Calculated properties

r2SCAN+rVV10 run on methyl-terminated amorphous SiO₂ with residual OH (2.8 Si-CH₃ and 1.4 OH per nm²), a model of SiOCH, reaction C-H* + RuO4 → C-(RuO4·H)* at a full inhibitor layer of 1,3-dimethylimidazol-2-ylidene (bound by IMe + H* → C5H9N2*; 0.7 per nm²), slab cell with a surface area of 1.45 nm² (remark: an unconfirmed saddle; one patch of a glass that a learned potential made; the slab may have a lower form) finished: dTS(H–O), reacting atoms = 1.15 angstrom, dTS(O–C), reacting atoms = 2.20 angstrom, dTS(C–H), reacting atoms = 1.44 angstrom
r2SCAN+rVV10 run on Cu₂O(100) with a bridging OH density of 5.6 nm⁻², as a model of the native oxide on Cu, reaction Ru(EtCp)2 → C14H17Ru* + H* (by C-H scission, and then H2O leaves to the gas; Ru(EtCp)2 = bis(ethylcyclopentadienyl)ruthenium) at a full inhibitor layer of acetylacetone (enol) (bound by Hacac + OH* → C5H7O2* + H2O; 2.8 per nm²), less one molecule per cell,, slab cell with a surface area of 1.43 nm² finished: dTS(H–O), reacting atoms = 1.33 angstrom, dTS(C–Cu), reacting atoms = 1.94 angstrom, dTS(C–H), reacting atoms = 1.35 angstrom, dTS(O–Cu), reacting atoms = 2.65 angstrom
r2SCAN+rVV10 run on amorphous Si₃N₄, surface groups: 4.3 NH₂/nm² + 4.3 NH/nm², reaction [C5H8O2]H* + RuO4 → [C5H8O2]ORuO2(OH)* at a full inhibitor layer of pivalic acid (bound by tBuCOOH + NH2* → C5H9O2* + NH3; 3.4 per nm²), slab cell with a surface area of 1.16 nm² (remark: an unconfirmed saddle; one patch of a glass that a learned potential made; the slab has a lower form) finished: dTS(H–O), reacting atoms = 1.11 angstrom, dTS(C–O), reacting atoms = 2.26 angstrom, dTS(C–H), reacting atoms = 1.50 angstrom